DFT results

With LDA, we obtain for a sheet of WSSe [Pnma] (2 layers) a CBM depth below vacuum of 4.04 eV.

With PET-MAD-S 1.6 (machine-learned potential), we obtain for NaCa3Ta4N8 [R-3m] a volume per atom of 12.0 Å³/atom.

With HISS, we obtain for NbRh2Zn [I4/mmm] a density of states within about 0.2 eV of the Fermi energy of 0.273 states/eV per atom and a ⟨v_F⟩ of 7.448 10⁵ m/s.

With GAM, we obtain for a neutral vacancy on the Hf sublattice (site 2 of 3) in Hf6C5 [R-3m] (33-atom supercell, C-rich conditions) (remark: doubtful: it includes the strain energy of another functional's geometry) a formation energy E_f of 2.80 eV.

Calculations on Ti3Pt [Pm-3n] with r²SCAN yield an a of 5.022 Å. Experimentally, it has a = 5.033 Å (A15).

Calculations on a Mo-for-Nb substitution in PtNb2Te6 [C2/m] (1 out of 10) with HSE06 (remark: doubtful: it includes the strain energy of another functional's geometry) yield a substitutional energy of 1.24 eV.

Calculations on RhCu2 [P-3m1] with r²SCAN yield an a of 2.618 Å, a unit-cell parameter c of 6.269 Å, a crystallographic density D_x of 10.26 g/cm3, a mean NN distance of 2.542 Å and a minimum nearest-neighbour distance of 2.504 Å.

With r²SCAN, we obtain for BaCa3Pd [P63/mmc] (remark: doubtful) a density of states within about 0.2 eV of the Fermi energy of 0.862 states/eV per atom.